Calculated properties

Calculations on the reaction Hf(NMe2)2* + F* + HNMe2(g) → Hf(NMe2)3* + HF(g) at a top Hf atom (originally bonded to 6 F; already out on the surface, 6.3 Å from its lattice site) on m-HfO<sub>2</sub>(-111) fluorinated to 18.3 F per nm² (rebuilt surface structure, A<sub>cell</sub> = 1.31 nm²) with ωB97M-V//r2SCAN+rVV10 (remark: not checked against measurements; includes a rearrangement of the surface; the last uptake includes an O atom's return to its site; the surface has many rebuilt forms, and lower ones may exist; the surface is metastable, as it has a lower form) yield a reaction energy of the ligand's uptake of 1.41 eV.

Calculations on the reaction AlH2* + F* + SiH4(g) → AlH3* + SiH3F(g) at a top Al atom (originally bonded to 6 F) on α-AlF3(01-12) at its sixfold site (1.92 nm² cell) with rev-vdW-DF2//r2SCAN+rVV10 (remark: not checked against measurements) yield a reaction energy of the ligand's uptake of 1.01 eV.